Compound; Case; Functional; Remark; Result
SiH₃OCH(CH₃)₂(ads) → SiH₂OCH(CH₃)₂(ads) + H(ads) on Ti₅Si₃(0001) with mixed Si/Ti termination; -; r²SCAN+rVV10//rev-vdW-DF2; "the same calculation in rev-vdW-DF2 missed its lab check; run without spin, with rev-vdW-DF2's change with spin added; the program warned about an electronic state; the saddle has no imaginary mode on a rigid slab; the barrier may be too low, as DFT didn't follow the whole path; it probably has a faster way to split; the saddle is mainly another motion than the bond's breaking"; activation barrier relative to the adsorbed reactant 0.37 eV
Ir(111) surface with a 1/4 ML (2×2) oxygen overlayer in fcc hollow sites; "Br atom (in Br2Si; bonded to Si, and to Ir of the surface) of reacted SiBr4 (split into Br2Si (on Ir and O) and 2 × Br (on Ir)), coverage 0.98 per nm²"; r²SCAN ΔSCF on r²SCAN+rVV10 geometries; "its lab check passed, but had no case like this; other products may be lower"; Br 3d5/2 core-level binding energy (CLBE, Fermi-level reference, aligned to one measured peak) 68.89 eV